Calculated properties

Crystal  Symmetry  Functional  Distance to the convex hull [meV per atom]  Cohesive energy (E$_{coh}$) [eV/atom]  Volumetric mass density [g/cm^3]  Formation energy per atom including spin-orbit coupling [eV/atom]
monoclinic AgTeSeCl  P2$_1$/c  r2SCAN+rVV10  0.0  2.78  5.38  -0.357